Task: estimate the PET-OMat-S (machine-learned potential) result for WO2Te [P4/mmm, No. 123].
Answer: wavenumber of the lowest-lying optical phonon at the Brillouin zone centre (negative if imaginary) -71.32 1/cm

Q: What does SevenNet-l3i5 (machine-learned potential) give for TiSiO4 [P2, No. 3]?
A: The wavenumber of the lowest-lying optical phonon at the Brillouin zone centre (negative if imaginary) is 16.87 1/cm.

Task: estimate the SevenNet-l3i5 (machine-learned potential) result for CuRh [P-6m2, No. 187].
Answer: wavenumber of the lowest-lying optical phonon at the Brillouin zone centre (negative if imaginary) 105.3 1/cm

Q: What does PET-OMat-S (machine-learned potential) give for Zr3Te2S [R32, No. 155]?
A: The wavenumber of the lowest-lying optical phonon at the Brillouin zone centre (negative if imaginary) is 108.5 1/cm.

Q: What does GFN1-xTB (tight binding) give for SnPb4Se3Te2 [Cm, No. 8]?
A: The wavenumber of the lowest-lying optical phonon at the Brillouin zone centre (negative if imaginary) is 18.48 1/cm.

Q: What does PBE give for Sc2InN3 [P-3m1]?
A: The wavenumber of the lowest-lying optical phonon at the Brillouin zone centre (negative if imaginary) is 112.2 1/cm and the one-third of the trace of the high-frequency dielectric tensor is 9.552.

Q: What does PBEsol give for AlRu2Ga [Fm-3m, No. 225]?
A: The wavenumber of the lowest-lying optical phonon at the Brillouin zone centre (negative if imaginary) is 173.5 1/cm.

Q: What does PBEsol give for NbMo2 [P-3m1]?
A: The wavenumber of the lowest-lying optical phonon at the Brillouin zone centre (negative if imaginary) is 203.6 1/cm.

Q: What does LDA give for B4N3P [P-6m2, No. 187]?
A: The wavenumber of the lowest-lying optical phonon at the Brillouin zone centre (negative if imaginary) is -489.8 1/cm.

Q: What does PET-MAD-S 1.6 (machine-learned potential) give for gamma-Ge3N4 [Fd-3m] (+1.5% biaxial strain in the (001) plane, other dimensions held)?
A: The wavenumber of the lowest-lying optical phonon at the Brillouin zone centre (negative if imaginary) is 139.9 1/cm.

Task: estimate the Tersoff (force field) result for 4H-SiC.
Answer: wavenumber of the lowest-lying optical phonon at the Brillouin zone centre (negative if imaginary) 215.6 1/cm

Task: estimate the PBE result for ZnCdTe2 [R3m, No. 160].
Answer: wavenumber of the lowest-lying optical phonon at the Brillouin zone centre (negative if imaginary) 32.97 1/cm